First-principles data

formula	system	theory	remark	reaction energy with the separated reactants as the zero of energy, to the product [eV]
clean (001) surface of silicon with 2×1 periodicity	reaction PH3(g) → PH2* + H* (dissociative adsorption; PH2 goes to the Si atom and H to the Sb atom) at the two atoms of one dimer (bare Si and bare Sb), 2.36 nm² cell	r2SCAN+rVV10	not checked against measurements	-0.60